[the study of a defect (r2SCAN, against HSE06's band edges, with one trapped carrier's self-interaction removed)] BaSi4O9 (P321), interstitial Li: E_f(defect) at E_F = (E_V + E_C)/2 for the most favorable chemical potentials = -0.08 eV, ΔE_f of the interstitial (E_F at mid-gap, μ of the pure element) = -1.50 eV
[the study of a defect (r2SCAN, against HSE06's band edges)] rhombohedral BiAlO3, Mn interstitial (Mn_i): E_f(defect) at E_F = (E_V + E_C)/2 for the most favorable chemical potentials = 2.59 eV, ΔE_f of the interstitial (E_F at mid-gap, μ of the pure element) = 0.47 eV